Computed values

tetragonal strontium tin oxide Sr2SnO4 (#138), Ir_Sn defect, 1 in every 4 substituted by DFT (PBEsol) -> net spin magnetic moment per cell 1 μB, largest local spin magnetic moment μ_spin 0.491 μB
monoclinic LiH3O2 (#12), neutral V_H defect (site 2 of 2), 48-atom simulation cell by TM -> net spin magnetic moment per cell 1 μB, largest local spin magnetic moment μ_spin 0.524 μB
scheelite-type ZrGeO4, Mn_Ge defect, 1 in every 4 substituted by DFT-LDA -> net spin magnetic moment per cell 3 μB, largest local spin magnetic moment μ_spin 2.518 μB
Cu2GaAlS2Se2 (C2), Pd substituting for Cu (site 2 of 2), 1 in 10 by WC -> net spin magnetic moment per cell 1 μB, largest local spin magnetic moment μ_spin 0.409 μB
orthorhombic CsB3H8 (#63), C_B defect (5-fold site), 1 in every 18 substituted by r2SCAN+D3(BJ) -> net spin magnetic moment per cell 1 μB, largest local spin magnetic moment μ_spin 0.085 μB
Ruddlesden-Popper Ba2SnO4, Rb_Ba defect, 1 in every 10 substituted by DFT (PBEsol) -> net spin magnetic moment per cell 1 μB, largest local spin magnetic moment μ_spin 0.105 μB
monoclinic calcium magnesium sulfide Ca5MgS6 (#12), In_Ca defect (site 1 of 3), dopant: In, 20% by mBJ -> net spin magnetic moment per cell 1 μB, largest local spin magnetic moment μ_spin 0.417 μB
cubic BaSnO3, Li_Sn defect, 1 in every 8 substituted by DFT (r2SCAN) -> net spin magnetic moment per cell 3 μB, largest local spin magnetic moment μ_spin 0.287 μB
trigonal ordered W0.5Mo0.5S0.5Te1.5 (#156), Br_S defect (next to 3 Mo), 1 in every 6 substituted by r2SCAN0 (remark: doubtful: a missing or small moment may come from starting with too little spin, or none) -> net spin magnetic moment per cell 0.000 μB, largest local spin magnetic moment μ_spin 0.005 μB
monoclinic ordered Mg0.375Zn0.625S0.625Se0.375 (#6), As_Se defect (site 3 of 3), 1 in every 6 substituted by DFT (PBEsol) (remark: doubtful: the moment doesn't fit the electron count, so bands are partly filled on this k-mesh) -> net spin magnetic moment per cell 0.556 μB, largest local spin magnetic moment μ_spin 0.154 μB
rhombohedral titanium vanadium oxide TiVO3 (#155), neutral Ti_V defect, 40-atom simulation cell by DFT (r2SCAN) -> net spin magnetic moment per cell 1 μB, largest local spin magnetic moment μ_spin 1.873 μB
SiO2 (P1), Cd substituting for Si (site 2 of 4), 1 in 8 by DFT (PBEsol) -> net spin magnetic moment per cell 2 μB, largest local spin magnetic moment μ_spin 0.461 μB